Relaxed structures from a DFT study of interstitial O near the interface of SiO2 on the polar faces of GaN

They can include metastable forms and reference structures, such as a clean host or a free molecule. Learned potentials proposed many of the starting structures, and made any amorphous part.

A periodic cell (Ga79H6N75O74Si33, charge +1, net moment 1 μB), relaxed in r2SCAN:
267
Lattice="11.4786 0 0 -0.4415 11.4701 0 0.483 -0.349 25.1699" pbc="T T T"
N 2.304 8.842 0.425
N 8.461 7.194 0.499
N 4.591 11.102 0.577
N 9.386 4.18 0.683
N 6.25 4.876 0.746
N 3.221 5.733 0.704
N 0.117 6.476 0.702
N 5.412 8.008 0.668
N 1.888 0.455 0.833
N 1.008 3.464 0.833
N 10.712 9.553 0.813
N 7.729 10.341 0.829
N 10.323 1.175 0.881
N 7.197 1.92 0.894
N 4.112 2.72 0.967
Ga 8.02 5.427 1.245
Ga 1.877 7.06 1.249
Ga 10.253 7.727 1.239
Ga 4.071 9.34 1.197
Ga 6.758 0.093 1.34
Ga 3.719 0.872 1.316
Ga 11.123 4.737 1.346
Ga 7.2 8.537 1.307
Ga 1.03 10.083 1.299
Ga 8.992 2.424 1.394
Ga 2.757 3.998 1.414
Ga 4.994 6.204 1.35
Ga 0.567 1.697 1.48
Ga 5.881 3.183 1.522
Ga 9.46 10.88 1.473
N 8.062 5.487 3.241
N 1.893 7.04 3.241
N 10.248 7.766 3.236
N 4.088 9.31 3.209
N 6.751 0.082 3.303
N 3.675 0.875 3.308
N 8.98 2.43 3.348
N 11.141 4.719 3.31
N 4.975 6.256 3.298
N 7.188 8.516 3.267
N 1.02 10.062 3.269
N 0.591 1.671 3.405
N 2.753 3.98 3.353
N 9.42 10.834 3.401
N 5.87 3.176 3.461
Ga 1.911 0.364 3.949
Ga 7.236 1.846 3.911
Ga 4.043 2.664 3.948
Ga 9.372 4.23 3.944
Ga 6.317 5.02 3.935
Ga 3.208 5.769 3.938
Ga 0.116 6.516 3.893
Ga 8.508 7.249 3.927
Ga 5.409 8.047 3.91
Ga 2.345 8.809 3.917
Ga 10.743 9.529 3.931
Ga 7.641 10.291 3.946
Ga 4.543 11.07 3.935
Ga 10.302 1.154 4.001
Ga 0.988 3.469 3.983
N 7.24 1.839 5.84
N 1.903 0.372 5.912
N 4.052 2.688 5.929
N 0.985 3.457 5.921
N 9.354 4.229 5.907
N 6.288 4.995 5.909
N 3.22 5.76 5.896
N 0.12 6.511 5.874
N 8.497 7.248 5.901
N 5.418 8.039 5.893
N 2.348 8.823 5.886
N 10.749 9.539 5.891
N 7.645 10.289 5.909
N 4.548 11.089 5.913
N 10.305 1.14 5.953
Ga 5.889 3.145 6.167
Ga 6.768 0.091 6.535
Ga 3.654 0.886 6.548
Ga 8.964 2.426 6.506
Ga 11.131 4.726 6.524
Ga 1.894 7.038 6.502
Ga 10.262 7.777 6.529
Ga 9.419 10.8 6.53
Ga 0.604 1.663 6.555
Ga 2.728 4.003 6.553
Ga 8.035 5.484 6.594
Ga 4.968 6.267 6.578
Ga 7.184 8.522 6.561
Ga 4.106 9.309 6.562
Ga 1.012 10.073 6.564
O 6.264 2.83 8.056
N 9.008 2.421 8.444
N 1.903 7.062 8.434
N 6.789 0.057 8.508
N 3.637 0.921 8.511
N 0.633 1.666 8.522
N 2.594 4.065 8.501
N 11.079 4.728 8.472
N 10.246 7.792 8.489
N 7.19 8.523 8.536
N 4.106 9.358 8.542
N 1.005 10.091 8.549
N 9.441 10.791 8.489
N 7.987 5.493 8.573
N 4.937 6.349 8.552
N 5.45 3.573 8.834
Ga 10.329 1.134 9.017
Ga 0.139 6.521 9.005
Ga 9.334 4.211 9.145
Ga 2.324 8.805 9.145
Ga 4.545 11.157 9.138
Ga 1.899 0.375 9.245
Ga 7.404 1.727 9.169
Ga 3.761 2.723 9.155
Ga 0.883 3.476 9.202
Ga 3.172 5.801 9.203
Ga 8.514 7.272 9.211
Ga 5.429 8.093 9.216
Ga 10.746 9.527 9.212
Ga 7.699 10.275 9.171
Ga 6.252 5.226 9.401
N 10.215 1.183 10.893
N 0.207 6.525 10.871
N 7.107 1.969 11.044
N 3.904 2.769 11.02
N 9.323 4.215 11.084
N 3.206 5.776 11.13
N 2.359 8.811 11.094
N 7.729 10.371 11.117
N 4.521 11.174 11.12
N 0.857 3.435 11.228
N 8.494 7.273 11.192
N 5.463 8.076 11.245
N 1.912 0.409 11.298
N 10.778 9.489 11.257
N 6.197 5.012 11.356
Ga 4.105 9.363 11.507
Ga 11.076 4.856 11.625
Ga 6.785 0.161 11.716
Ga 0.411 1.571 11.736
Ga 8.918 2.427 11.686
Ga 5.683 3.144 11.71
Ga 10.337 7.601 11.691
Ga 9.526 10.909 11.692
Ga 3.728 1.045 11.799
Ga 8.015 5.468 11.841
Ga 1.869 7.018 11.801
Ga 2.654 4.032 11.853
Ga 7.256 8.626 11.905
Ga 1.08 10.038 11.934
Ga 4.872 6.31 12.03
O 10.619 6.067 13.067
O 10.958 0.352 13.19
O 4.918 2.066 13.207
H 1.658 6.971 13.31
O 8.914 1.988 13.437
H 2.644 3.983 13.374
O 6.652 -0.158 13.451
O 8.2 5.3 13.616
O 7.407 8.941 13.693
O 1.478 9.794 13.671
O 4.778 6.419 13.84
Si 9.818 0.94 14.269
Si 9.626 5.594 14.285
Si 7.077 10.36 14.419
O 8.506 11.122 14.749
Si 4.987 2.452 14.82
O 6.077 3.67 14.876
O 10.19 4.261 14.97
O 3.127 8.098 14.961
Si 2.383 9.533 14.968
O 3.562 10.665 14.951
Si 3.907 6.699 15.178
O 3.53 2.933 15.323
O 9.645 6.844 15.308
O 2.806 5.498 15.36
O 10.576 1.693 15.475
O 5.458 1.218 15.736
O 1.005 3.48 15.719
O 6.104 10.25 15.72
Si 10.912 3.209 15.961
Si 2.51 4.022 15.96
O 7.373 5.877 16.046
Si 4.745 11.103 15.983
Si 6.788 4.346 16.175
O 1.529 9.653 16.317
Si 8.527 6.971 16.462
O 4.772 6.81 16.58
O 7.92 3.327 16.706
O 8.192 8.548 16.664
O 10.493 9.911 16.859
O 5.628 4.463 17.305
O 10.358 3.36 17.49
O 2.666 4.093 17.543
Si 0.483 9.633 17.522
Si 9.019 9.679 17.501
O 4.225 10.839 17.488
O 8.094 10.993 17.688
Si 5.27 5.946 17.885
O 9.121 6.494 17.888
Si 8.823 3.219 18.06
O 0.524 8.191 18.285
O 0.888 10.821 18.563
O 6.604 6.444 18.706
O 8.568 1.835 18.834
Si 2.748 4.871 18.941
Si 4.864 -0.15 19.025
Si 7.998 0.335 19.004
O 4.071 5.816 18.953
O 9.384 9.223 19.019
O 8.359 4.378 19.102
Si 8.137 5.986 19.078
O 6.407 0.302 19.153
O 1.456 5.818 19.173
O 3.972 1.182 19.285
Si 0.991 7.317 19.573
O 2.875 3.675 19.999
O 4.016 10.067 19.998
Si 1.182 -0.123 20.096
O 2.269 8.058 20.226
O 1.637 1.414 20.325
Si 3.114 2.115 20.31
O 8.136 11.091 20.348
Si 9.425 10.122 20.377
O 8.598 6.634 20.474
O 10.683 11.123 20.526
O 11.235 7.153 20.634
Si 2.868 9.385 20.932
O 1.676 10.469 21.075
Si 9.78 7.377 21.296
O 9.476 8.959 21.486
O 3.968 2.202 21.679
O 5.361 0.038 22.309
O 3.255 8.93 22.454
Si 4.843 1.47 22.8
O 9.687 6.751 22.819
O 5.742 8.939 23.375
O 4.927 4.455 23.502
O 11.074 4.568 23.52
O 1.132 7.631 23.49
O 6.057 2.224 23.583
O 9.776 2.209 23.613
O 8.373 4.409 23.626
O 2.33 5.023 23.55
O 6.98 6.539 23.642
O 1.13 1.178 23.709
Ga 5.605 10.678 23.742
O 7.791 -0.264 23.803
O 4.279 6.898 23.783
O 8.314 8.614 23.822
Si 2.296 8.688 23.758
O 9.919 10.63 23.808
O 3.712 1.012 23.947
Ga 0.765 5.885 23.902
Si 8.537 7.029 23.924
O 1.639 10.182 23.868
Si 9.801 3.753 24.026
Ga 6.613 3.995 23.952
Ga 10.865 0.872 24.07
Si 3.779 5.37 24.072
Si 5.743 7.543 24.062
Si 2.317 0.263 24.238
Si 8.453 10.148 24.225
H 7.634 1.552 25.037
H 1.498 3.064 24.978
H 11.142 9.322 24.965
H 4.689 2.403 25.121

A periodic cell (Ga79H6N75O74Si33, charge +1, net moment 1 μB), relaxed in r2SCAN:
267
Lattice="11.4786 0 0 -0.4415 11.4701 0 0.483 -0.349 25.1699" pbc="T T T"
N 2.307 8.859 0.427
N 8.463 7.215 0.502
N 4.598 11.125 0.593
N 9.387 4.194 0.693
N 6.252 4.894 0.739
N 3.225 5.745 0.707
N 0.127 6.491 0.698
N 5.411 8.024 0.67
N 1.894 0.475 0.839
N 1.018 3.479 0.837
N 10.716 9.581 0.806
N 7.726 10.375 0.831
N 10.322 1.199 0.891
N 7.199 1.937 0.88
N 4.112 2.735 0.958
Ga 8.019 5.444 1.247
Ga 1.886 7.074 1.249
Ga 10.267 7.751 1.217
Ga 4.075 9.36 1.202
Ga 3.723 0.894 1.335
Ga 11.132 4.751 1.337
Ga 7.196 8.57 1.293
Ga 1.036 10.103 1.299
Ga 6.759 0.127 1.369
Ga 8.98 2.436 1.411
Ga 2.768 4.01 1.428
Ga 4.999 6.218 1.352
Ga 0.569 1.716 1.486
Ga 5.883 3.195 1.505
Ga 9.46 10.902 1.475
N 1.904 7.055 3.244
N 10.275 7.795 3.209
N 7.182 8.564 3.248
N 4.096 9.327 3.213
N 6.752 0.138 3.337
N 3.683 0.9 3.325
N 11.16 4.733 3.302
N 8.067 5.511 3.254
N 4.986 6.27 3.3
N 1.032 10.083 3.267
N 0.588 1.69 3.412
N 8.953 2.438 3.371
N 5.87 3.197 3.425
N 2.772 3.989 3.368
N 9.424 10.856 3.403
Ga 1.917 0.388 3.949
Ga 9.394 4.235 3.911
Ga 6.305 5.002 3.937
Ga 3.22 5.781 3.941
Ga 0.125 6.532 3.882
Ga 8.522 7.311 3.859
Ga 5.418 8.06 3.905
Ga 2.354 8.825 3.916
Ga 10.755 9.557 3.921
Ga 7.638 10.336 3.948
Ga 4.547 11.088 3.946
Ga 10.295 1.178 4.009
Ga 7.193 1.912 3.999
Ga 4.086 2.686 3.991
Ga 1.007 3.483 3.988
N 8.533 7.358 5.811
N 1.901 0.389 5.911
N 7.176 1.929 5.948
N 1.002 3.469 5.931
N 9.39 4.231 5.88
N 6.308 5.001 5.906
N 3.243 5.765 5.901
N 0.13 6.521 5.872
N 5.436 8.047 5.894
N 2.358 8.828 5.889
N 10.766 9.578 5.881
N 7.64 10.35 5.912
N 4.551 11.089 5.92
N 10.294 1.171 5.964
N 4.083 2.696 5.95
Ga 8.091 5.562 6.318
Ga 3.656 0.89 6.543
Ga 8.943 2.447 6.53
Ga 11.149 4.733 6.521
Ga 1.912 7.039 6.494
Ga 10.293 7.817 6.503
Ga 7.193 8.577 6.539
Ga 9.424 10.824 6.527
Ga 6.755 0.14 6.56
Ga 0.601 1.675 6.559
Ga 5.858 3.22 6.556
Ga 2.758 3.994 6.55
Ga 5.001 6.27 6.569
Ga 4.12 9.308 6.565
Ga 1.03 10.089 6.561
N 8.168 5.969 8.211
N 1.919 7.035 8.43
N 6.75 0.152 8.525
N 3.633 0.862 8.502
N 0.613 1.661 8.53
N 8.931 2.371 8.469
N 5.785 3.171 8.514
N 2.722 4.001 8.504
N 11.124 4.699 8.485
N 10.325 7.846 8.469
N 7.175 8.634 8.52
N 4.135 9.29 8.547
N 1.041 10.092 8.547
N 9.444 10.783 8.489
N 5.008 6.251 8.556
Ga 10.294 1.109 9.026
O 7.867 4.946 9.048
Ga 0.15 6.516 9.012
Ga 4.003 2.662 9.076
Ga 2.343 8.785 9.143
Ga 4.544 11.108 9.13
Ga 1.911 0.381 9.236
Ga 7.147 1.939 9.156
Ga 1.002 3.444 9.203
Ga 3.185 5.777 9.182
Ga 8.583 7.546 9.229
Ga 5.474 8.02 9.222
Ga 10.792 9.566 9.216
Ga 7.666 10.393 9.172
Ga 9.553 3.959 9.279
Ga 5.951 4.837 9.428
N 10.238 1.161 10.909
N 0.226 6.498 10.875
N 3.988 2.726 10.965
N 7.124 1.942 11.108
N 3.232 5.752 11.106
N 8.515 7.257 11.149
N 2.377 8.782 11.094
N 7.746 10.351 11.122
N 4.536 11.13 11.117
N 0.916 3.412 11.232
N 9.408 4.144 11.165
N 5.489 8.027 11.242
N 1.925 0.384 11.294
N 10.795 9.466 11.256
N 6.163 4.907 11.358
Ga 4.13 9.322 11.497
Ga 6.799 0.133 11.72
Ga 0.437 1.551 11.73
Ga 8.918 2.357 11.737
Ga 11.146 4.834 11.677
Ga 8.014 5.419 11.735
Ga 10.361 7.573 11.7
Ga 9.542 10.883 11.707
Ga 3.738 1.013 11.762
Ga 5.704 3.058 11.823
Ga 2.735 3.981 11.81
Ga 1.899 6.989 11.793
Ga 7.267 8.602 11.905
Ga 1.099 10.013 11.931
Ga 4.891 6.266 12.028
O 10.629 6.069 13.076
O 10.951 0.305 13.208
O 4.859 1.998 13.241
H 2.776 3.953 13.333
H 1.688 6.912 13.301
O 8.894 1.923 13.482
O 8.169 5.347 13.53
O 6.213 11.27 13.456
O 7.418 8.906 13.692
O 1.464 9.756 13.671
O 4.79 6.404 13.833
Si 9.582 5.583 14.248
Si 9.818 0.884 14.298
Si 7.075 10.32 14.428
Si 4.941 2.403 14.848
O 8.505 11.069 14.784
O 6.035 3.624 14.872
O 10.114 4.219 14.912
O 3.121 8.069 14.951
Si 2.371 9.501 14.966
O 3.548 10.634 14.955
Si 3.91 6.677 15.166
O 2.817 5.469 15.338
O 9.616 6.81 15.297
O 3.487 2.889 15.353
O 10.58 1.666 15.485
O 0.959 3.513 15.663
O 6.089 10.206 15.721
O 5.437 1.18 15.763
Si 10.873 3.206 15.925
Si 2.474 4.01 15.948
O 7.356 5.83 16.023
Si 4.732 11.059 15.991
Si 6.755 4.308 16.167
O 1.515 9.615 16.313
Si 8.501 6.934 16.452
O 4.769 6.794 16.57
O 7.88 3.286 16.701
O 8.171 8.513 16.658
O 10.477 9.875 16.853
O 5.594 4.437 17.296
O 10.327 3.375 17.454
O 2.592 4.089 17.532
Si 0.469 9.607 17.518
Si 9.001 9.647 17.491
O 4.215 10.789 17.494
O 8.078 10.963 17.677
Si 5.249 5.923 17.877
O 9.096 6.46 17.877
Si 8.803 3.199 18.044
O 0.512 8.171 18.291
O 0.874 10.803 18.549
O 6.585 6.414 18.699
O 8.576 1.809 18.813
Si 2.716 4.854 18.933
O 4.04 5.798 18.932
Si 4.857 -0.174 19.023
Si 7.988 0.315 18.988
O 9.364 9.197 19.012
O 6.397 0.295 19.136
O 8.335 4.349 19.095
Si 8.119 5.958 19.074
O 1.431 5.801 19.195
O 3.958 1.156 19.273
Si 0.978 7.305 19.584
O 2.865 3.651 19.979
O 4.016 10.051 20.006
Si 1.169 -0.143 20.084
O 2.264 8.041 20.229
O 1.625 1.393 20.316
Si 3.103 2.093 20.297
O 8.121 11.076 20.334
Si 9.407 10.104 20.365
O 8.589 6.609 20.466
O 10.67 11.099 20.511
O 11.221 7.152 20.643
Si 2.861 9.371 20.932
O 1.663 10.449 21.062
Si 9.761 7.366 21.293
O 9.445 8.947 21.479
O 3.962 2.193 21.662
O 5.355 0.04 22.315
O 3.251 8.928 22.455
Si 4.842 1.478 22.792
O 9.672 6.755 22.819
O 5.736 8.96 23.388
O 4.927 4.467 23.499
O 11.073 4.585 23.531
O 2.333 5.037 23.547
O 1.126 7.651 23.498
O 6.06 2.237 23.562
O 9.778 2.226 23.615
O 8.373 4.423 23.63
O 6.978 6.561 23.642
O 1.132 1.194 23.718
O 7.795 -0.244 23.787
O 4.279 6.909 23.787
O 8.319 8.635 23.835
Si 2.296 8.702 23.763
Ga 5.608 10.7 23.756
O 9.921 10.652 23.81
O 3.714 1.034 23.944
Ga 6.613 4.004 23.948
Ga 0.77 5.9 23.901
Si 8.533 7.048 23.929
O 1.651 10.202 23.869
Si 9.8 3.768 24.033
Ga 10.867 0.893 24.079
Si 3.782 5.381 24.075
Si 5.739 7.56 24.066
Si 2.323 0.283 24.244
Si 8.453 10.174 24.226
H 7.649 1.554 25.023
H 1.517 3.075 24.983
H 11.146 9.361 24.959
H 4.668 2.411 25.112

A periodic cell (Ga79H6N75O74Si33, charge +1, net moment 1 μB), relaxed in r2SCAN:
267
Lattice="11.4786 0 0 -0.4415 11.4701 0 0.483 -0.349 25.1699" pbc="T T T"
N 2.308 8.844 0.429
N 8.464 7.195 0.503
N 4.601 11.108 0.593
N 9.391 4.175 0.692
N 6.255 4.879 0.741
N 3.227 5.73 0.703
N 0.128 6.478 0.693
N 5.414 8.01 0.67
N 1.897 0.455 0.84
N 1.027 3.458 0.826
N 10.717 9.557 0.812
N 7.728 10.354 0.836
N 10.329 1.174 0.886
N 7.199 1.916 0.874
N 4.116 2.716 0.954
Ga 8.022 5.425 1.246
Ga 1.887 7.059 1.248
Ga 10.264 7.73 1.224
Ga 4.077 9.345 1.204
Ga 3.726 0.877 1.335
Ga 11.144 4.733 1.32
Ga 5 6.205 1.349
Ga 7.199 8.549 1.299
Ga 1.035 10.084 1.304
Ga 6.762 0.107 1.371
Ga 8.982 2.409 1.394
Ga 2.774 3.993 1.422
Ga 0.573 1.697 1.482
Ga 5.885 3.175 1.5
Ga 9.463 10.88 1.479
N 1.902 7.041 3.241
N 10.265 7.77 3.223
N 4.096 9.313 3.215
N 6.756 0.116 3.339
N 3.686 0.885 3.325
N 11.181 4.715 3.281
N 8.071 5.484 3.261
N 4.984 6.259 3.297
N 7.186 8.539 3.261
N 1.028 10.063 3.274
N 0.592 1.669 3.407
N 8.957 2.402 3.351
N 5.874 3.178 3.419
N 2.783 3.972 3.36
N 9.425 10.828 3.408
Ga 9.421 4.194 3.867
Ga 6.294 4.986 3.926
Ga 3.217 5.767 3.937
Ga 0.126 6.514 3.881
Ga 8.517 7.282 3.878
Ga 5.416 8.048 3.912
Ga 2.354 8.81 3.919
Ga 10.752 9.53 3.935
Ga 1.921 0.368 3.951
Ga 10.301 1.15 4.003
Ga 7.197 1.894 3.993
Ga 4.093 2.67 3.993
Ga 1.02 3.461 3.976
Ga 7.639 10.314 3.959
Ga 4.549 11.073 3.95
N 9.442 4.175 5.815
N 1.907 0.368 5.913
N 7.182 1.918 5.942
N 1.025 3.442 5.914
N 6.299 5.001 5.899
N 3.234 5.758 5.893
N 0.123 6.509 5.87
N 8.508 7.291 5.869
N 5.429 8.044 5.899
N 2.354 8.818 5.89
N 10.752 9.536 5.899
N 7.637 10.319 5.925
N 4.553 11.083 5.922
N 10.305 1.135 5.957
N 4.099 2.688 5.954
Ga 8.111 5.465 6.215
Ga 3.661 0.886 6.549
Ga 8.959 2.416 6.508
Ga 2.77 3.985 6.549
Ga 11.182 4.711 6.499
Ga 1.904 7.032 6.497
Ga 10.27 7.776 6.535
Ga 9.421 10.798 6.538
Ga 6.757 0.13 6.565
Ga 0.609 1.656 6.553
Ga 5.874 3.221 6.561
Ga 4.983 6.273 6.574
Ga 7.181 8.55 6.572
Ga 4.112 9.308 6.57
Ga 1.02 10.071 6.566
O 8.408 5.11 8.094
N 8.949 2.36 8.447
N 1.886 7.05 8.43
N 6.749 0.172 8.53
N 3.644 0.894 8.507
N 0.62 1.65 8.52
N 5.851 3.252 8.523
N 2.748 4.002 8.498
N 11.219 4.68 8.457
N 4.919 6.298 8.55
N 10.231 7.784 8.504
N 7.156 8.629 8.549
N 9.434 10.77 8.499
N 4.113 9.32 8.551
N 1.012 10.084 8.552
Ga 10.301 1.101 9.021
N 7.684 5.825 8.989
Ga 0.131 6.509 9.015
Ga 4.053 2.702 9.079
Ga 2.326 8.792 9.147
Ga 4.541 11.131 9.137
Ga 1.915 0.382 9.234
Ga 7.165 1.966 9.153
Ga 1.038 3.425 9.195
Ga 9.599 3.986 9.154
Ga 3.149 5.786 9.187
Ga 5.433 8.044 9.229
Ga 10.762 9.534 9.224
Ga 7.653 10.4 9.184
Ga 8.514 7.531 9.345
Ga 6.001 4.954 9.413
N 10.226 1.187 10.898
N 0.202 6.527 10.878
N 3.981 2.757 10.964
N 9.341 4.219 11.028
N 7.113 1.974 11.103
N 3.202 5.772 11.115
N 2.362 8.801 11.096
N 7.728 10.383 11.138
N 4.528 11.155 11.125
N 0.89 3.426 11.219
N 1.921 0.407 11.289
N 8.508 7.328 11.284
N 5.471 8.054 11.257
N 10.786 9.491 11.267
N 6.146 4.949 11.368
Ga 4.111 9.348 11.505
Ga 11.104 4.848 11.623
Ga 6.787 0.173 11.726
Ga 0.425 1.567 11.73
Ga 8.909 2.417 11.684
Ga 10.362 7.603 11.747
Ga 9.531 10.913 11.705
Ga 3.733 1.045 11.761
Ga 5.696 3.101 11.813
Ga 2.71 4 11.812
Ga 7.987 5.467 11.763
Ga 1.876 7.009 11.8
Ga 1.092 10.041 11.931
Ga 4.864 6.29 12.034
Ga 7.235 8.655 11.958
O 10.631 6.022 13.076
O 10.965 0.349 13.197
O 4.852 2.036 13.238
H 2.731 3.957 13.336
H 1.654 6.958 13.308
O 8.961 2.027 13.446
O 6.647 -0.114 13.472
O 8.19 5.252 13.538
O 7.368 8.972 13.738
O 1.463 9.79 13.673
O 4.774 6.412 13.842
Si 9.833 0.953 14.276
Si 9.586 5.567 14.259
Si 7.061 10.403 14.445
Si 4.933 2.441 14.844
O 8.501 11.149 14.757
O 6.038 3.649 14.875
O 3.124 8.1 14.945
O 10.121 4.258 15.005
Si 2.372 9.53 14.966
O 3.549 10.663 14.956
Si 3.898 6.701 15.174
O 9.583 6.848 15.247
O 3.481 2.934 15.34
O 2.792 5.507 15.357
O 10.59 1.693 15.49
O 0.965 3.529 15.719
O 6.095 10.287 15.75
O 5.409 1.226 15.78
Si 10.883 3.218 15.976
Si 2.477 4.041 15.967
O 7.346 5.858 16.01
Si 4.715 11.105 16.005
Si 6.758 4.332 16.168
O 1.52 9.637 16.317
Si 8.495 6.96 16.432
O 4.757 6.816 16.579
O 7.887 3.315 16.71
O 8.173 8.537 16.664
O 10.484 9.886 16.858
O 5.601 4.463 17.3
O 10.331 3.353 17.505
O 2.636 4.105 17.549
Si 0.475 9.619 17.523
Si 9.01 9.662 17.501
O 4.186 10.817 17.5
O 8.098 10.986 17.688
O 9.101 6.467 17.849
Si 5.253 5.948 17.881
Si 8.793 3.212 18.064
O 0.522 8.18 18.29
O 0.876 10.812 18.561
O 6.594 6.447 18.688
O 8.541 1.829 18.838
Si 4.849 -0.164 19.03
Si 7.986 0.323 18.999
Si 2.737 4.87 18.951
O 4.058 5.818 18.954
O 9.373 9.21 19.021
O 6.395 0.28 19.137
O 8.331 4.374 19.103
Si 8.126 5.983 19.059
O 1.445 5.812 19.198
O 3.966 1.174 19.291
Si 0.984 7.314 19.585
O 2.875 3.668 20
O 4.01 10.06 20.01
Si 1.172 -0.13 20.095
O 2.263 8.053 20.238
O 1.627 1.407 20.322
Si 3.106 2.107 20.312
O 8.123 11.083 20.345
O 8.596 6.638 20.449
Si 9.412 10.115 20.375
O 10.672 11.114 20.523
O 11.226 7.158 20.642
Si 2.86 9.381 20.941
O 1.665 10.464 21.076
Si 9.766 7.376 21.291
O 9.456 8.956 21.488
O 3.957 2.193 21.682
O 5.369 0.035 22.31
O 3.255 8.934 22.462
Si 4.845 1.465 22.797
O 9.671 6.746 22.811
O 5.742 8.946 23.384
O 4.933 4.46 23.495
O 11.075 4.573 23.53
O 2.337 5.023 23.544
O 1.133 7.635 23.49
O 6.059 2.225 23.572
O 9.786 2.209 23.615
O 8.377 4.408 23.629
O 6.979 6.544 23.642
O 1.139 1.178 23.716
O 7.799 -0.261 23.791
O 4.28 6.9 23.786
O 8.32 8.617 23.838
Si 2.298 8.69 23.766
O 9.924 10.631 23.812
Ga 5.611 10.685 23.753
O 3.721 1.001 23.946
Ga 6.616 3.994 23.948
Ga 0.774 5.887 23.895
Si 8.535 7.03 23.927
O 1.637 10.182 23.876
Si 9.804 3.752 24.031
Ga 10.873 0.872 24.074
Si 3.784 5.37 24.071
Si 5.742 7.547 24.065
Si 2.324 0.261 24.246
Si 8.455 10.155 24.23
H 7.641 1.529 25.017
H 1.529 3.047 24.973
H 11.148 9.336 24.966
H 4.676 2.39 25.108
